When ordered Cs₂CaCl₂I₀.₅Br₁.₅ (#38) is calculated with PBE0, the calculated band-gap energy is 6.17 eV.

When a (110)-oriented film of WIr (about 8 Å thick) is calculated with DFT (r2SCAN), the calculated band-gap energy is 0.00 eV.

We ran DFT-PBEsol on Pd8AgGa2 (C2/m) and found that its calculated band-gap energy is 0.00 eV.

When the Ni₂SnSb(112̄0) surface (#187) (5.9 Å film) is calculated with hybrid DFT (HSE06), the calculated band-gap energy is 0.00 eV.

When a (11-20) film of IrCu3Al6 (about 8 Å thick, with Co for the outermost Al) is calculated with HISS, the calculated band-gap energy is 0.00 eV.

We ran HISS on the (010) surface of SrS3 (Aea2) (8.1 Å film) and found that its calculated band-gap energy is 3.05 eV.

When the (10-10) surface of MgHfAs2 (R-3m) (4.4 Å film) is calculated with hybrid DFT (HSE06), the calculated band-gap energy is 0.00 eV.

We ran hybrid DFT (HSE06) on a (001)-oriented film of CaIn₂Ir₄Ge₄ (about 13 Å thick (on the ordered crystal's own axes), with Si for the outermost Ge) and found that its calculated band-gap energy is 0.00 eV.

We ran HSE06+D3(BJ) on a 2D form of SbSeCl (#156) (4 layers) and found that its calculated band-gap energy is 0.00 eV.

We ran DFT (r2SCAN) on a (010) film of HgGa2Se2 (about 9 Å thick ({11-20} on the underlying hexagonal axes)) and found that its calculated band-gap energy is 1.09 eV.

We ran hybrid DFT (HSE06) on the Sc₂SiSe(110) surface (#63) (7.6 Å film) and found that its calculated band-gap energy is 0.00 eV.

We ran DFT-PBEsol on the KVSe₂(112̄0) surface (#194) (3.5 Å film) (remark: doubtful: the cells may differ in a second way, such as a distortion that only some of them made, so their differences needn't come from the stated change) and found that its calculated band-gap energy is 0.00 eV.

We ran DFT (r2SCAN) on CsK2Au2 (Cmc21) and found that its calculated band-gap energy is 0.00 eV.

We ran DFT (r2SCAN) on the K₂IrCl₂Br₄(001) surface (#12) (5.8 Å film) and found that its calculated band-gap energy is 0.00 eV.

We ran hybrid DFT (HSE06) on Sc₂Se (#62) and found that its calculated band-gap energy is 0.00 eV.

We ran BEEF-vdW on the Y₄RuCu₃(110) surface (#123) (7.2 Å film) and found that its calculated band-gap energy is 0.00 eV.